VMg₅O₆ [C2/m], element: V by harmonic phonons (r2SCAN, with PBEsol+U's Born charges) -> one-dimensional root-mean-square displacement of vanadium at 0 K from r2SCAN 0.0363 angstrom, one-dimensional root-mean-square displacement of vanadium at 298 K from r2SCAN 0.054 angstrom